Simulation summary

trigonal TiSeS (P-3m1, trigonal), SL with (m, n) = (2, 2) by r2SCAN+D3(BJ) (remark: doubtful) => density of electronic states g(E) within roughly 0.4 eV on either side of the Fermi level 0.206 states/eV per atom
hexagonal CoFe2Mn (P-6m2, hexagonal) by r²SCAN => density of electronic states g(E) within roughly 0.4 eV on either side of the Fermi level 0.945 states/eV per atom, spin polarization near the Fermi level -67.72 %, max. atomic spin moment ms 3.212 Bohr magnetons